First-principles data

NaNpCO5(1 0 0) in Pmn2_1, 7.3 Å film by HISS => largest atomic spin magnetic moment 1.543 Bohr magnetons
Mn2GeSe4 in I-42m by MGGAC (remark: not the ground state) => largest atomic spin magnetic moment 4.489 Bohr magnetons
monoclinic CeNbO4 by HSE06 => largest atomic spin magnetic moment 0.924 Bohr magnetons
CsInVCl6 in P312, (11-20) surface, 13.0 Å film by HSE06 (remark: not the ground state) => largest atomic spin magnetic moment 2.610 Bohr magnetons
Cs4NiAs2 in R-3m by WC => largest atomic spin magnetic moment 0.911 Bohr magnetons
Cs2CuMnCl6(1 0 0) in I4/mmm, 14.4 Å film by PBEsol => largest atomic spin magnetic moment 3.858 Bohr magnetons
Sc7NiBr12 in R-3 by r2SCAN => largest atomic spin magnetic moment 0.564 Bohr magnetons
CaCoF4(0 0 1) in I4_1/a, 5.5 Å film by PBEsol => largest atomic spin magnetic moment 2.509 Bohr magnetons
LiLa2FeO6 in R-3 by PBEsol+U (remark: not the ground state) => largest atomic spin magnetic moment 2.780 Bohr magnetons
In2MnZr2S6 in C2/m, (010) surface, 5.4 Å film by r2SCAN+rVV10 (remark: not the ground state) => largest atomic spin magnetic moment 3.965 Bohr magnetons
Cs2MnCl6(1 1 0) in Fm-3m, 3.6 Å film by HSE06 => largest atomic spin magnetic moment 3.256 Bohr magnetons
Rb2ReI6(1 1 1) in Fm-3m, 13.0 Å film by r2SCAN (remark: not the ground state) => largest atomic spin magnetic moment 2.333 Bohr magnetons
Ra2LaOsO6 in Fm-3m by GAM (remark: not the ground state) => largest atomic spin magnetic moment 2.038 Bohr magnetons
LiTbSe2 in R-3m by HISS => largest atomic spin magnetic moment 6.001 Bohr magnetons
Cs2RbFeF6(1 1 0) in Fm-3m, 13.0 Å film by HISS => largest atomic spin magnetic moment 4.325 Bohr magnetons
MgSn4ZnO6, neutral Sn vacancy (site 1 of 4) in a sheet, 36-atom cell by HSE06 (remark: doubtful) => largest atomic spin magnetic moment 0.117 Bohr magnetons